* N₂O* → NO* + N* on EtCp-precovered Mo(110) (2.3 EtCp/nm²), 1.75 nm² of surface per periodic cell: harmonic transition-state theory on RPBE//rev-vdW-DF2 (remark: an adsorbed state may be short-lived; it may split as it lands) log10 of the forward rate constant in s⁻¹ at 200 °C 7.6, log10 of the forward rate constant in s⁻¹ at 300 °C 8.6, log10 of the forward rate constant in s⁻¹ at 400 °C 9.3
* Co(CO)₃(NO)* → Co(CO)₃* + NO* on the (110) face of CoAl, Al/Co-terminated, with 2.2 CH₃CH(CH₂)CH₃ nm⁻² preadsorbed, 0.91 nm² of surface per periodic cell: harmonic transition-state theory on rev-vdW-DF2 (remark: this method missed its lab check on clean surfaces' barriers; an adsorbed state may be short-lived; it may split as it lands; the layer rearranges into a higher form than its reference, and a lower one may exist; the barrier may be far too high, as the top wasn't joined to the reactant; no saddle, as the path falls straight to the products; may be too fast, as any rise to the separated fragments isn't counted) log10 of the forward rate constant in s⁻¹ at 200 °C 7.9, log10 of the forward rate constant in s⁻¹ at 300 °C 8.6, log10 of the forward rate constant in s⁻¹ at 400 °C 9.1
* reaction Sc(Me-amd)Cp2* → Sc(cyclo[CCHCHCHCH])(Me-amd)(Cp)* + H* on Al/Sc-terminated Al3Sc(111) precovered with 2.0 (Cp) per nm², 2.03 nm² cell, Me-amd: N,N'-dimethylacetamidinate: harmonic transition-state theory on optB88-vdW//rev-vdW-DF2 (remark: the same calculation in rev-vdW-DF2 missed its lab check on clean surfaces' barriers; may be too fast, as any rise to the separated fragments isn't counted) log10 of the forward rate constant in s⁻¹ at 200 °C 0.5, log10 of the forward rate constant in s⁻¹ at 300 °C 2.5, log10 of the forward rate constant in s⁻¹ at 400 °C 3.9
* the reaction SiCl2N(CH3)2* → SiClN(CH3)2* + Cl* on Co/Si-terminated CoSi2(110): harmonic transition-state theory on RPBE//rev-vdW-DF2 log10 of the forward rate constant in s⁻¹ at 200 °C 11.2, log10 of the forward rate constant in s⁻¹ at 300 °C 11.6, log10 of the forward rate constant in s⁻¹ at 400 °C 12.0, log10 of the site-normalized backward rate constant in s⁻¹ at unit coverages, 300 °C 13.1
* the reaction HfCpNCl2* → HfNCl2* + (Cp)* on Hf/N-terminated HfN(100): harmonic transition-state theory on optB88-vdW//rev-vdW-DF2 (remark: the same calculation in rev-vdW-DF2 missed its lab check on barriers; the saddle is mainly another motion than the bond's breaking) log10 of the forward rate constant in s⁻¹ at 200 °C -3.9, log10 of the forward rate constant in s⁻¹ at 300 °C -0.7, log10 of the forward rate constant in s⁻¹ at 400 °C 1.5, log10 of the site-normalized backward rate constant in s⁻¹ at unit coverages, 300 °C -3.6
* reaction AlH2(iPr-amd)* → AlH2* + iPr-amd* on Al/Cu-terminated η2-CuAl(001) (axes b < c < a), iPr-amd: N,N'-diisopropylacetamidinate: harmonic transition-state theory on RPBE//rev-vdW-DF2 (remark: the barrier may be too low, as DFT didn't follow the whole path) log10 of the forward rate constant in s⁻¹ at 200 °C 2.7, log10 of the forward rate constant in s⁻¹ at 300 °C 4.5, log10 of the forward rate constant in s⁻¹ at 400 °C 5.7, log10 of the site-normalized backward rate constant in s⁻¹ at unit coverages, 300 °C 3.5, reactive sticking coefficient at 300 °C (log10) -11.6
* HCOOH* dissociation to HCOO* + H* on CO/Ir(111) with 3.9 CO species/nm², 1.03 nm² of surface per periodic cell: harmonic transition-state theory on rev-vdW-DF2 (remark: this method missed its lab check on clean surfaces' barriers) log10 of the forward rate constant in s⁻¹ at 200 °C 9.6, log10 of the forward rate constant in s⁻¹ at 300 °C 10.2, log10 of the forward rate constant in s⁻¹ at 400 °C 10.6, log10 of the site-normalized backward rate constant in s⁻¹ at unit coverages, 300 °C 6.3
* the reaction Mo(cyclo[CCHCHCHCH])(Cp)* → Mo(Cp)* + cyclo[CCHCHCHCH]* on Si-terminated Mo5Si3(110): harmonic transition-state theory on RPBE//rev-vdW-DF2 log10 of the forward rate constant in s⁻¹ at 200 °C 1.6, log10 of the forward rate constant in s⁻¹ at 300 °C 3.6, log10 of the forward rate constant in s⁻¹ at 400 °C 5.0, log10 of the site-normalized backward rate constant in s⁻¹ at unit coverages, 300 °C 2.2
* loss of one O atom from adsorbed OC(O)CHC(O)O to the Pt(111) surface, leaving OC(O)CHCO* and O*: harmonic transition-state theory on r2SCAN+rVV10//rev-vdW-DF2 (remark: the same calculation in rev-vdW-DF2 missed its lab check on barriers) log10 of the forward rate constant in s⁻¹ at 200 °C 1.2, log10 of the forward rate constant in s⁻¹ at 300 °C 3.3, log10 of the forward rate constant in s⁻¹ at 400 °C 4.8, log10 of the site-normalized backward rate constant in s⁻¹ at unit coverages, 300 °C 3.0
* CH₃CH₂C* → CH₃CHC* + H* on Al/Cu-terminated θ-CuAl₂(101): harmonic transition-state theory on optB88-vdW//rev-vdW-DF2 (remark: the same calculation in rev-vdW-DF2 missed its lab check on barriers) log10 of the forward rate constant in s⁻¹ at 200 °C 3.0, log10 of the forward rate constant in s⁻¹ at 300 °C 4.7, log10 of the forward rate constant in s⁻¹ at 400 °C 5.9, log10 of the site-normalized backward rate constant in s⁻¹ at unit coverages, 300 °C 3.5
* reaction HCOOH* → HCO* + OH* on Ru(0001) precovered with 1.3 dmpd per nm², 1.59 nm² cell, dmpd: 2,4-dimethylpentadienyl: harmonic transition-state theory on optB88-vdW//rev-vdW-DF2 (remark: the same calculation in rev-vdW-DF2 missed its lab check on clean surfaces' barriers) log10 of the forward rate constant in s⁻¹ at 200 °C 9.6, log10 of the forward rate constant in s⁻¹ at 300 °C 10.1, log10 of the forward rate constant in s⁻¹ at 400 °C 10.4
* the reaction HCOOH* → CHOH* + O* on Rh(111) precovered with 1.9 acac per nm², 1.57 nm² cell, acac: acetylacetonate: harmonic transition-state theory on rev-vdW-DF2 (remark: this method missed its lab check on clean surfaces' barriers; the barrier may be too high, as the path starts above the reactants' lowest state) log10 of the forward rate constant in s⁻¹ at 200 °C 0.9, log10 of the forward rate constant in s⁻¹ at 300 °C 2.9, log10 of the forward rate constant in s⁻¹ at 400 °C 4.3, log10 of the site-normalized backward rate constant in s⁻¹ at unit coverages, 300 °C 5.3, base-10 logarithm of the reaction probability per incident gas molecule at 300 °C, if not blocked by the layer -7.2
* the reaction H2O* → OH* + H* on Al-terminated NiAl(100): harmonic transition-state theory on optB88-vdW//rev-vdW-DF2 (remark: the same calculation in rev-vdW-DF2 missed its lab check on barriers) log10 of the forward rate constant in s⁻¹ at 200 °C 11.6, log10 of the forward rate constant in s⁻¹ at 300 °C 11.7, log10 of the forward rate constant in s⁻¹ at 400 °C 11.9, log10 of the site-normalized backward rate constant in s⁻¹ at unit coverages, 300 °C -3.2, reactive sticking coefficient at 300 °C (log10) 0.0
* Al(CH₃)₂Cl* → Al(CH₃)₂* + Cl* on C-precovered, Al-terminated Al₃Ta(110) (8.6 C/nm²), 1.4 nm² of surface per periodic cell: harmonic transition-state theory on r2SCAN+rVV10//rev-vdW-DF2 (remark: the same calculation in rev-vdW-DF2 missed its lab check on clean surfaces' barriers; the surface itself rearranges; an adsorbed state may be short-lived; it may split as it lands; the layer has a lower arrangement that the search missed; may include a further rebuilding of the surface; further bonds break past the saddle) log10 of the forward rate constant in s⁻¹ at 200 °C 7.1, log10 of the forward rate constant in s⁻¹ at 300 °C 8.2, log10 of the forward rate constant in s⁻¹ at 400 °C 8.9
* the reaction Rh(PF3)* → Rh* + PF3* on Al/Rh-terminated RhAl(110) precovered with 7.9 P per nm², 1.01 nm² cell: harmonic transition-state theory on RPBE//rev-vdW-DF2 (remark: the surface itself rearranges; the layer rearranges into a lower form than its reference; the layer has a lower arrangement that the search missed; counts from the reactant's rearranged layer; the top may be too high, as its layer is in a higher form than the reactant's; the search may have missed a lower arrangement of the layer; the barrier may be too low, as DFT didn't follow the whole path) log10 of the forward rate constant in s⁻¹ at 200 °C 2.7, log10 of the forward rate constant in s⁻¹ at 300 °C 4.6, log10 of the forward rate constant in s⁻¹ at 400 °C 5.9
* Ni(CO)₄* → Ni(CO)₃* + CO* on CO-precovered (6.9 nm⁻²) Ni/Si-terminated NiSi(111), 1.16 nm² of surface per periodic cell: harmonic transition-state theory on optB88-vdW//rev-vdW-DF2 (remark: the same calculation in rev-vdW-DF2 missed its lab check on clean surfaces' barriers; the surface itself rearranges; the layer rearranges into a higher form than its reference, and a lower one may exist; may be too fast, as any rise to the separated fragments isn't counted) log10 of the forward rate constant in s⁻¹ at 200 °C 4.8, log10 of the forward rate constant in s⁻¹ at 300 °C 5.7, log10 of the forward rate constant in s⁻¹ at 400 °C 6.3, base-10 logarithm of the reaction probability per incident gas molecule at 300 °C, if not blocked by the layer -5.6